r2SCAN predicts that Hf₂Pd₂Sn (P4/mbm) has an occupation n_5d per Hf atom of 2.9, a centre of gravity of the occupied Hf 5d states with respect to the Fermi energy of -2.87 eV, an occupation n_4d per Pd atom of 9.2, a centre of gravity of the occupied Pd 4d states with respect to the Fermi energy of -4.25 eV, an occupation n_5s per Sn atom of 1.3 and a centre of gravity of the occupied Sn 5s states with respect to the Fermi energy of -8.12 eV.
r2SCAN predicts that BiCu₄Mg (F4̄3m) has an occupation n_3d per Cu atom of 9.8, a centre of gravity of the occupied Cu 3d states with respect to the Fermi energy of -3.12 eV, an occupation n_6s per Bi atom of 1.9, a centre of gravity of the occupied Bi 6s states with respect to the Fermi energy of -11.27 eV, an occupation n_6p per Bi atom of 4.0 and a centre of gravity of the occupied Bi 6p states with respect to the Fermi energy of -4.06 eV.
r2SCAN predicts that Ga₅Mg₄ (C2/m) has an occupation n_4s per Ga atom of 1.4, a centre of gravity of the occupied Ga 4s states with respect to the Fermi energy of -6.18 eV, an occupation n_4p per Ga atom of 2.7 and a centre of gravity of the occupied Ga 4p states with respect to the Fermi energy of -3.29 eV.
r2SCAN predicts that Ti2Pd8As (Immm) has an occupation n_4p per As atom of 3.5 and a centre of gravity of the occupied As 4p states with respect to the Fermi energy of -5.13 eV.
r2SCAN gives Fe₆SnV (P4/mmm) an occupation n_3d per V atom of 3.9, a centre of gravity of the occupied V 3d states with respect to the Fermi energy of -2.67 eV, an occupation n_3d per Fe atom of 6.8, a centre of gravity of the occupied Fe 3d states with respect to the Fermi energy of -2.79 eV, an occupation n_5s per Sn atom of 1.4 and a centre of gravity of the occupied Sn 5s states with respect to the Fermi energy of -9.02 eV.
r2SCAN predicts that MoNbW (I4mm) has an occupation n_4d per Nb atom of 4.2, a centre of gravity of the occupied Nb 4d states with respect to the Fermi energy of -2.38 eV, an occupation n_5d per W atom of 4.9, a centre of gravity of the occupied W 5d states with respect to the Fermi energy of -2.51 eV, an occupation n_4d per Mo atom of 5.2 and a centre of gravity of the occupied Mo 4d states with respect to the Fermi energy of -2.46 eV.
r2SCAN predicts that ZrCo3Ga2 (P-3m1) has an occupation n_4p per Ga atom of 2.5 and a centre of gravity of the occupied Ga 4p states with respect to the Fermi energy of -3.77 eV.
r2SCAN predicts that Ba2GaHP4O14 (P-1) has an occupation n_5p per Ba atom of 6.0, an occupied Ba 5p band centre relative to the VBM of -9.90 eV, an occupation n_4s per Ga atom of 0.5, an occupied Ga 4s band centre relative to the VBM of -7.25 eV, an occupation n_4p per Ga atom of 0.8 and an occupied Ga 4p band centre relative to the VBM of -5.23 eV.
r2SCAN+U gives Cl₆CoNaPu (P3̄1c) an occupation n_3d per Co atom of 7.2, an occupied Co 3d band centre relative to the VBM of -3.97 eV, an occupation n_6d per Pu atom of 1.7, an occupation n_5f per Pu atom of 5.2, an occupied Pu 5f band centre relative to the VBM of -0.55 eV and an occupation n_3p per Cl atom of 5.5.
r2SCAN predicts that Al₂Ge₂Sr₃ (Immm) has an occupation n_3p per Al atom of 2.5, a centre of gravity of the occupied Al 3p states with respect to the Fermi energy of -2.60 eV, an occupation n_4s per Ge atom of 1.5, a centre of gravity of the occupied Ge 4s states with respect to the Fermi energy of -8.46 eV, an occupation n_4p per Ge atom of 3.8 and a centre of gravity of the occupied Ge 4p states with respect to the Fermi energy of -2.09 eV.
r2SCAN gives Ge₂PbSr₂ (Cmmm) an occupation n_4p per Ge atom of 3.3 and a centre of gravity of the occupied Ge 4p states with respect to the Fermi energy of -2.59 eV.
r2SCAN+rVV10 gives C₈H₁₂N₆O₄ (P2₁/c) an occupation n_2p per C atom of 2.5, an occupied C 2p band centre relative to the VBM of -4.68 eV, an occupation n_1s per H atom of 0.6, an occupied H 1s band centre relative to the VBM of -5.94 eV, an occupation n_2p per O atom of 4.7 and an occupied O 2p band centre relative to the VBM of -3.12 eV.
r2SCAN gives CuSe₃SrTi (Cmcm) an occupation n_3d per Cu atom of 9.7, an occupied Cu 3d band centre relative to the VBM of -2.69 eV, an occupation n_3d per Ti atom of 2.7, an occupied Ti 3d band centre relative to the VBM of -2.13 eV, an occupation n_4p per Se atom of 5.0 and an occupied Se 4p band centre relative to the VBM of -3.46 eV.
r2SCAN gives SrMg3Pd2 (P6/mmm) an occupation n_4d per Pd atom of 9.7 and a centre of gravity of the occupied Pd 4d states with respect to the Fermi energy of -3.03 eV.
r2SCAN+rVV10 gives RaSr4Cl10 (R-3m) an occupation n_3p per Cl atom of 5.8 and an occupied Cl 3p band centre relative to the VBM of -1.25 eV.
r2SCAN+U predicts that Li₈Mn₂O₁₁Pb₂ (P1) has an occupation n_2p per O atom of 5.1 and an occupied O 2p band centre relative to the VBM of -2.75 eV.
r2SCAN+rVV10 predicts that FeRb₂Se₂ (Ibam) has an occupation n_4p per Rb atom of 6.0, an occupied Rb 4p band centre relative to the VBM of -11.78 eV, an occupation n_3d per Fe atom of 6.4, an occupied Fe 3d band centre relative to the VBM of -2.97 eV, an occupation n_4p per Se atom of 5.2 and an occupied Se 4p band centre relative to the VBM of -2.58 eV.
r2SCAN predicts that OSeSrZn (Pnma) has an occupation n_3d per Zn atom of 9.9, an occupied Zn 3d band centre relative to the VBM of -5.50 eV, an occupation n_2p per O atom of 5.4, an occupied O 2p band centre relative to the VBM of -2.25 eV, an occupation n_4p per Se atom of 5.3 and an occupied Se 4p band centre relative to the VBM of -1.50 eV.
r2SCAN+rVV10 predicts that C₁₀H₁₇NO (P1̄) has an occupation n_2p per C atom of 2.9, an occupied C 2p band centre relative to the VBM of -4.48 eV, an occupation n_1s per H atom of 0.7, an occupied H 1s band centre relative to the VBM of -4.76 eV, an occupation n_2p per O atom of 4.5 and an occupied O 2p band centre relative to the VBM of -4.58 eV.
r2SCAN+U predicts that NiO₆PbTl₂ (C2) has an occupation n_6p per Pb atom of 0.9, a centre of gravity of the occupied Pb 6p states with respect to the Fermi energy of -3.91 eV, an occupation n_3d per Ni atom of 8.2, a centre of gravity of the occupied Ni 3d states with respect to the Fermi energy of -2.62 eV, an occupation n_2p per O atom of 4.9 and a centre of gravity of the occupied O 2p states with respect to the Fermi energy of -2.56 eV.
r2SCAN+rVV10 predicts that KMo3S3 (P63/m) has an occupation n_3p per K atom of 6.0, a centre of gravity of the occupied K 3p states with respect to the Fermi energy of -14.99 eV, an occupation n_4d per Mo atom of 5.1, a centre of gravity of the occupied Mo 4d states with respect to the Fermi energy of -3.42 eV, an occupation n_3p per S atom of 4.7 and a centre of gravity of the occupied S 3p states with respect to the Fermi energy of -4.49 eV.
r2SCAN gives Ca2YBiO6 (R3) an occupation n_2p per O atom of 5.1 and an occupied O 2p band centre relative to the VBM of -1.21 eV.
r2SCAN gives LaPt₂SiSn (P4/nmm) an occupation n_5s per Sn atom of 1.4, a centre of gravity of the occupied Sn 5s states with respect to the Fermi energy of -7.91 eV, an occupation n_5p per Sn atom of 2.7, a centre of gravity of the occupied Sn 5p states with respect to the Fermi energy of -3.75 eV, an occupation n_3p per Si atom of 2.8 and a centre of gravity of the occupied Si 3p states with respect to the Fermi energy of -4.03 eV.
r2SCAN gives C₃Sc₂Ti₂ (C2/m) an occupation n_3d per Sc atom of 1.8, an occupation n_3d per Ti atom of 2.7, a centre of gravity of the occupied Ti 3d states with respect to the Fermi energy of -2.33 eV, an occupation n_2p per C atom of 3.4 and a centre of gravity of the occupied C 2p states with respect to the Fermi energy of -2.45 eV.
r2SCAN gives BC₂Nb₄ (Cmcm) an occupation n_4d per Nb atom of 4.0, a centre of gravity of the occupied Nb 4d states with respect to the Fermi energy of -3.30 eV, an occupation n_2p per B atom of 2.5, a centre of gravity of the occupied B 2p states with respect to the Fermi energy of -3.04 eV, an occupation n_2p per C atom of 3.2 and a centre of gravity of the occupied C 2p states with respect to the Fermi energy of -4.45 eV.
r2SCAN predicts that CsNaO₄Se (P6₃) has an occupation n_5p per Cs atom of 6.0, an occupied Cs 5p band centre relative to the VBM of -5.70 eV, an occupation n_4p per Se atom of 1.4, an occupied Se 4p band centre relative to the VBM of -4.67 eV, an occupation n_2p per O atom of 5.0 and an occupied O 2p band centre relative to the VBM of -1.61 eV.
r2SCAN predicts that Ga₂NiTb (Cmcm) has an occupation n_5d per Tb atom of 2.2, a centre of gravity of the occupied Tb 5d states with respect to the Fermi energy of -2.47 eV, an occupation n_3d per Ni atom of 8.8, a centre of gravity of the occupied Ni 3d states with respect to the Fermi energy of -2.00 eV, an occupation n_4s per Ga atom of 1.1 and a centre of gravity of the occupied Ga 4s states with respect to the Fermi energy of -6.63 eV.
r2SCAN predicts that Fe₄RhZr₅ (P4/mmm) has an occupation n_4d per Zr atom of 3.1, a centre of gravity of the occupied Zr 4d states with respect to the Fermi energy of -2.21 eV, an occupation n_3d per Fe atom of 6.8, a centre of gravity of the occupied Fe 3d states with respect to the Fermi energy of -1.81 eV, an occupation n_4d per Rh atom of 8.3 and a centre of gravity of the occupied Rh 4d states with respect to the Fermi energy of -3.16 eV.
r2SCAN predicts that GaSn₂Sr₂ (C2/m) has an occupation n_5p per Sn atom of 3.4 and a centre of gravity of the occupied Sn 5p states with respect to the Fermi energy of -2.24 eV.
r2SCAN+U gives CoSO4 (Pmn21) an occupation n_3d per Co atom of 7.2, an occupied Co 3d band centre relative to the VBM of -2.60 eV, an occupation n_3p per S atom of 1.2, an occupied S 3p band centre relative to the VBM of -6.93 eV, an occupation n_2p per O atom of 4.9 and an occupied O 2p band centre relative to the VBM of -3.75 eV.
r2SCAN predicts that YNiIr2Al4 (R-3m) has an occupation n_3p per Al atom of 2.2 and a centre of gravity of the occupied Al 3p states with respect to the Fermi energy of -4.15 eV.
r2SCAN predicts that In₂Ni₉Sb (P4/mmm) has an occupation n_3d per Ni atom of 8.9, a centre of gravity of the occupied Ni 3d states with respect to the Fermi energy of -1.79 eV, an occupation n_5s per In atom of 1.3, a centre of gravity of the occupied In 5s states with respect to the Fermi energy of -6.65 eV, an occupation n_5p per In atom of 2.5 and a centre of gravity of the occupied In 5p states with respect to the Fermi energy of -4.06 eV.